Simulation summary

r2SCAN meta-GGA run on intermetallic Sc2Mg2Ag (space group I4/mmm, no. 139) finished: elastic modulus c11 = 87.1 GPa, elastic modulus c12 = 41.0 GPa, elastic modulus c13 = 48.4 GPa, elastic modulus c33 = 66.1 GPa, elastic modulus c44 = 53.9 GPa, elastic modulus c66 = 43.8 GPa